| Formula | System | Theory | Remark | ¹⁷O quadrupolar coupling constant C_Q [MHz] |
|---|---|---|---|---|
| low-density a-InGaZnO4 model with ρ = 5.24 g·cm⁻³ | O atom (bonded to 1 In, 1 Ga and 1 Zn at 1.82 to 2.15 Å), quenched sample no. 7, free of defects | LAK on r²SCAN geometries | such values missed their lab check; a learned potential made the glass | 5.01 |